DFT results

## Ba2Cu2Te2S (space group C2/m, No. 12)
r2SCAN results
r²SCAN bandgap excluding SOC: 1.12 eV

## GaNb4Se4S4 (space group F-43m)
r2SCAN results
Se-site field-gradient asymmetry parameter: 0.00
Vzz(S): -1.05 ×10²¹ V/m²
S-site field-gradient asymmetry parameter: 0.00
modulus of the sulfur nuclear quadrupole coupling e²Qq/h: 1.76 MHz
S NQR frequency ν_NQR (highest line): 0.882 MHz

## CaSn(H2PO2)6 (space group R-3, No. 148)
r²SCAN+rVV10 results
formation energy from the elements: -1.35 eV atom⁻¹

## Na3LiNiTeO6 (space group C2, No. 5)
r²SCAN+U results
me* (DOS): 0.47 m₀
conduction-band effective DOS at room temperature: 8.1e+18 per cm³
energy offset of the next same-spin conduction band: 1.03 eV
effective mass (holes): 20 m₀
hole density-of-states effective mass: 12 m₀
valence band effective density of states Nv at room temperature: 1e+21 per cm³

## RbK2SnSb3 (space group Cm, No. 8)
r²SCAN+rVV10 results
volume per atom: 38.3 A^3/atom

## Ag5Br7 (space group P-1)
r²SCAN+rVV10 results
volume per atom: 25.1 A^3/atom

## Zr5Al2Sb (space group I4/mcm, No. 140)
r2SCAN results
absorptive part ε2 of the interband dielectric function averaged from 800 to 2500 nm: 35

## Cs4CmO4 (space group C2/m, No. 12)
r²SCAN+rVV10 results
Cm-site μ_spin magnitude (incl. SO coupling): 5.34 μ_B

## Tl3ZrBr6 (space group P21/c)
r²SCAN+rVV10 results
theoretical band-gap energy: 0.45 eV

## Gd2TeO6 (space group P212121)
r²SCAN shifted to the HSE06 gap results
long-wavelength limit of the optical refractive index n∞: 1.92
high-frequency dielectric constant: 3.70
n(589 nm): 1.95
long-wavelength refractive-index anisotropy: 0.015
birefringence at 589 nm: 0.015
Abbe number Vd: 46

## Fr2Te (space group Fm-3m, No. 225)
r²SCAN+rVV10 results
electron effective mass: 0.28 m₀

## RbAlVF6 (space group Imma, No. 74)
r²SCAN+U results
me* (DOS): 0.55 m₀
conduction-band effective DOS at room temperature: 1e+19 per cm³
energy offset of the next same-spin conduction band: 1.29 eV
hole density-of-states effective mass: 44 m₀
valence band effective density of states Nv at room temperature: 7.3e+21 per cm³
energy offset ΔE to the next same-spin valence band: 0.03 eV

## Ba2Mg16Ga (space group R3m, No. 160)
r2SCAN results
average atomic basin volume of barium from Bader analysis: 32.0 Å3
average atomic basin volume of magnesium from Bader analysis: 22.7 Å3
average atomic basin volume of gallium from Bader analysis: 41.5 Å3

## Ba2Au3ZnSn4 (space group P-4m2)
r2SCAN results
5d-projected local density of states at the Fermi level per eV per barium atom: 0.37
5d-projected local density of states at the Fermi level per eV per gold atom: 0.10
3d-projected local density of states at the Fermi level per eV per zinc atom: 0.009
5s-projected local density of states at the Fermi level per eV per tin atom: 0.051
5p-projected local density of states at the Fermi level per eV per tin atom: 0.49

## C18H17ClFNOS (space group P2_1, No. 4)
r²SCAN+rVV10 results
me* (DOS): 6.3 m₀
conduction-band effective DOS at room temperature: 4e+20 per cm³
splitting between the lowest and second-lowest conduction bands: 0.00 eV
effective mass (holes): 14 m₀
hole density-of-states effective mass: 7.7 m₀
valence band effective density of states Nv at room temperature: 5.4e+20 per cm³

## Ba2Sr2PdAu2 (space group C2/m, No. 12)
r2SCAN results
Vzz(Ba): 5.05 ×10²¹ V/m²
Ba-site field-gradient asymmetry parameter: 0.08
modulus of the barium nuclear quadrupole coupling e²Qq/h: 28.8 MHz
Ba NQR frequency ν_NQR (highest line): 14.4 MHz
Vzz(Sr): -4.97 ×10²¹ V/m²
Sr-site field-gradient asymmetry parameter: 0.32

## VW3(PO4)6 (space group P1)
r²SCAN+U results
elastic constant C11: 124 GPa
elastic constant C12: 21.2 GPa
elastic constant C13: 51.4 GPa
elastic constant C22: 109 GPa
elastic constant C23: 46.5 GPa
elastic constant C33: 76.5 GPa

## Ba2SrIr3O12 (space group Cm, No. 8)
r2SCAN results
formation energy from the elements: -1.61 eV atom⁻¹

## Gd2MgCrO6 (space group P-1)
r²SCAN+U results
me* (DOS): 4.8 m₀
conduction-band effective DOS at room temperature: 2.6e+20 per cm³
energy offset of the next same-spin conduction band: 1.48 eV
effective mass (holes): 6.2 m₀
hole density-of-states effective mass: 9.0 m₀
valence band effective density of states Nv at room temperature: 6.8e+20 per cm³

## GaCrF3 (space group P-1, No. 2)
r²SCAN+U+rVV10 results
elastic constant C11: 40.2 GPa
elastic constant C12: 16.4 GPa
elastic constant C13: 13.1 GPa
elastic constant C22: 31.3 GPa
elastic constant C23: 1.5 GPa
elastic constant C33: 44.8 GPa

## RbSnP (space group P6_3mc, No. 186), 119Sn Mössbauer parameters
r²SCAN+rVV10 results
tin isomer shift referenced to SnO2 or CaSnO3: 2.30 mm/s
quadrupole splitting (QS) at the Sn site: 1.45 mm/s
Vzz(Sn): -17.5 ×10²¹ V/m²
Sn-site field-gradient asymmetry parameter: 0.00

## Sc8SiTe4Se3 (space group R-3m, No. 166)
r2SCAN results
volume per atom: 22.9 A^3/atom

## C13H13NO3S (space group P2_1, No. 4)
r²SCAN with spin–orbit coupling results
magnitude of the valence-band spin splitting: 0.00 meV
conduction band spin-splitting energy: 0.00 meV

## Ag2Zn2Al (space group C2/c, No. 15)
r2SCAN results
Vzz(Al): -0.72 ×10²¹ V/m²
Al-site field-gradient asymmetry parameter: 0.98
modulus of the aluminum nuclear quadrupole coupling e²Qq/h: 2.55 MHz
Al NQR frequency ν_NQR (highest line): 0.679 MHz

## RuZn2 (space group I4_1/amd, No. 141)
r2SCAN results
volume per atom: 13.7 A^3/atom

## BaAu12Al6 (space group R-3m, No. 166)
r2SCAN results
abs. cross section per particle volume (small sphere in water, 400–700 nm): 18 μm²/μm³
abs. cross section per particle volume (small sphere in water, 700–1350 nm): 2.4 μm²/μm³

## Na2PdS8O26 (space group P2_1/c, No. 14)
r²SCAN shifted to the HSE06 gap results
long-wavelength limit of the optical refractive index n∞: 1.60
high-frequency dielectric constant: 2.55
n(589 nm): 1.62
long-wavelength refractive-index anisotropy: 0.058
birefringence at 589 nm: 0.067
Abbe number Vd: 49

## FeRu4Ir7 (space group P-1, No. 2)
r2SCAN results
Fermi-level DOS including spin-orbit effects: 0.94 per eV per atom
cohesive energy per atom with spin-orbit coupling (SOC): 6.19 eV atom⁻¹

## Rb6MnS4 (space group P6_3mc, No. 186)
HSE06 results
theoretical minimum direct energy gap: 2.49 eV

## Zr6RhTe2 (space group P-62m)
r2SCAN results
compression modulus: 122 GPa

## NaCuHfSeS2 (space group Cmcm, No. 63)
r2SCAN results
mh* along a: 0.24 m₀
c-axis hole mass mh,c: 0.78 m₀

## Sr3FeSn2O9 (space group P-3m1)
r²SCAN+U results
Fermi-level DOS including spin-orbit effects: 0.07 per eV per atom